First-principles data

formula, symmetry, case, functional, remark, result
the gas-phase ion-pair formation e⁻ + nPrCHO → nPr⁺ (rearranged) + HCO⁻ + e⁻, -, parent molecule: butanal, B2GP-PLYP-D3(BJ)//ωB97X-D3(BJ), not checked against measurements, 0 K thermochemical limit for the reaction 10.42 eV
gaseous TaCl5, -, name: tantalum pentachloride, ωB97M-V without VV10//ωB97X-D3(BJ), not checked against measurements, static isotropic electronic polarizability α_iso 17.2 Å^3
reaction 3 MoO2Br2(g) + 4 H2(g) → Mo(s) + 2 MoOBr3(g) + 4 H2O(g), -, -, rev-vdW-DF2, "this method missed its lab check, putting depositions too far uphill", "electronic energy change of the reaction, ΔE 0.52 eV; reaction free energy at 200 °C with each gas at 1 bar 1.36 eV; reaction free energy at 300 °C with each gas at 1 bar 1.38 eV; reaction free energy at 400 °C with each gas at 1 bar 1.41 eV"
dissociative electron capture by gaseous GaCl(PH₃) to form the GaCl⁻ anion and neutral PH₃, -, -, ωB97M-V//ωB97X-D3(BJ), not checked against measurements, 0 K thermochemical limit for the reaction -0.04 eV
V₂Al₅Ge₅, "Cmcm, #63", "r2SCAN-relaxed structure, a < c < b", LAK + Boltzmann transport with a constant relaxation time, the same calculation in r2SCAN missed its lab check on Hall coefficients for a constant mean free path; the mean Hall coefficient's sign depends on the scattering that is assumed, ordinary Hall coefficient for B ∥ a and ωcτ ≪ 1 at 295 K (RH < 0 for electrons) 1.23 ×10⁻¹⁰ m³/C; initial slope dρ_H/dB of the ordinary Hall resistivity for B ∥ b at 295 K (negative if electron-like) 1.10 ×10⁻¹⁰ m³/C; low-field ordinary Hall coefficient RH at 295 K for B ∥ c 6.38 ×10⁻¹⁰ m³/C; direction-averaged ordinary low-field Hall coefficient RH at 295 K (negative for electrons) 2.90 ×10⁻¹⁰ m³/C
diamond cubic Si, -, "Ag substitutional (Ag_Si), charge -2, spin 1/2, about C1 symmetry, nucleus: Si with 4 Si at 2.35 to 2.36 Å, 3.84 Å from the atom with the most spin", DD-PBE0 on HSE06 geometries, -, net spin within the atom's Voronoi cell 0.023 electrons
Gd-substituted polar orthorhombic HfO₂ with Gd on 6.25% of cation sites and 1.56% of the O sites vacant to compensate it, -, "(111) film, +3% biaxial strain, Hf₃₀Gd₂O₆₃ SQS cell, single domain, axis 1 = long axis, axis 3 ∥ P (fluorite reference)", GGA-PBEsol, not checked against measurements, e31 -3.94 C m⁻²; e32 -2.60 C m⁻²; e15 -0.61 C m⁻²; e24 0.69 C m⁻²
Zr at the coincidence interface of Cu(111) with Ti-terminated TiN(111), -, "one solute atom per 0.66 nm², matched at 4:3 surface cells, rotated by 30°, TiN strained by -2.4% and -2.4%", RPBE, "the same calculation in r2SCAN missed its lab check; an idealized interface, with no sites tried inside the TiN; the conductor would break within itself first", "free-surface minus interface segregation energy per solute atom (Rice-Wang, negative = embrittling), with the solute on the Cu fracture surface 0.22 eV"
short-circuited metal-insulator-metal stack of hexagonal wurtzite AlN(0001) with SrO-terminated SrRuO₃(001) on both sides, -, "8 cation planes thick, cubic perovskite SrRuO3 strained to fit the film, abrupt single-domain model, planes counted from the interface that the polarization points away from", r2SCAN+rVV10, not checked against measurements; an electrode reconstructed, "polar cation–anion offset (out of plane, cation plane no. 1) 0.50 Å; polar cation–anion offset (out of plane, cation plane no. 2) 0.48 Å; polar cation–anion offset (out of plane, cation plane no. 3) 0.49 Å; polar cation–anion offset (out of plane, cation plane no. 4) 0.49 Å; polar cation–anion offset (out of plane, cation plane no. 5) 0.49 Å; polar cation–anion offset (out of plane, cation plane no. 6) 0.49 Å"
4H-SiC, "P6₃mc, #186", "O–B defect pair (O_C–B_C), 4H polytype, charge 0, spin 1/2, on the hexagonal site of C and the quasi-cubic site of C, about Cs symmetry, nucleus: Si with 4 C at 1.86 to 1.90 Å, 3.09 Å from the atom with the most spin, mean of 2 alike", HSE06 hybrid DFT, the isotropic part lacks core polarization, ²⁹Si HFC Axx (principal value of smallest magnitude) -26.2 MHz; median-magnitude eigenvalue of A(²⁹Si) -26.8 MHz; ²⁹Si HF tensor principal value Aii (largest in magnitude) -29.9 MHz
hydrogenated amorphous SiC with 42 atomic percent hydrogen (simulated as Si₄₀C₄₄H₆₀), -, "one HCl molecule, at one cell's bottleneck, in a ring of 10 Si and 10 C atoms, centred 1.63 Å from the nearest atom of the undisturbed glass, closest contact H to H 1.46 Å, at the transition state", r2SCAN+rVV10, "the glass is a bond-switching model; for the intact gas, which may also react with the glass", largest harmonic wavenumber of the guest species with the host immobilized 2360 cm⁻¹; 2nd highest harmonic eigenfrequency of the guest with the glass immobilised 740 cm⁻¹; 3rd highest harmonic frequency of the guest (host atoms fixed) 520 cm⁻¹; harmonic vibrational frequency of the guest's 4th highest mode with the glass atoms frozen 270 cm⁻¹; harmonic vibrational frequency of the guest's 5th highest mode with the glass atoms frozen 180 cm⁻¹
gaseous tris(dimethylamido)gallium (Ga(NMe2)3), -, "N atom (bonded to 2 C and Ga; one of 3 alike), isolated, in vacuum", r2SCAN on r2SCAN+rVV10 geometries, -, "Bader atomic charge q(N) in the electronic ground state -1.32 e; Bader atomic charge q(N) in the core-hole final state, hole charge counted -1.20 e"
near-interface oxygen vacancy in a-HfO₂/a-InGa₃Zn₂O₈, -, "d_int = 1.0 Å (in a-HfO₂, from interface #1)", r2SCAN meta-GGA, one site in one model; shallow levels aren't counted; includes a wider rearrangement of the stack; a lower structure may be missing, lowest-formation-energy charge state across the whole amorphous InGa₃Zn₂O₈ band gap 2 e
amorphous form of In₂O₃, -, "In atom (bonded to 6 O; 3.77 Å from the defect) at an O vacancy holding one H (charge +1; as H on metal; the missing O was bonded to 4 In; nearest metals In at 2.0 Å, In at 2.5 Å, In at 2.6 Å, In at 3.0 Å and In at 3.7 Å)", r2SCAN meta-GGA, "such values missed their lab check, which had only other elements; a learned potential made the glass", ¹¹⁵In quadrupolar coupling constant C_Q 180 MHz; quadrupole asymmetry parameter η 0.49
a-HfO₂ (6.7 OH/nm²), -, "O atom (bonded to H and C; donating an H bond to O) of intact adsorbed acetylacetone (enol), adsorbate coverage of 0.84 per nm²", PBEsol ΔSCF on r2SCAN+rVV10 geometries, "not checked against measurements; one small patch, and a learned potential made the glass", core-level O 1s binding-energy shift (relative to O bonded to H and C in gaseous Hacac) -0.24 eV
polar dissociation of an isolated HfCl₂Br molecule to HfCl₂⁺ and Br⁻ by electron impact, -, -, r2SCAN-D4//ωB97X-D3(BJ), not checked against measurements, 0 K thermochemical limit for the reaction 8.77 eV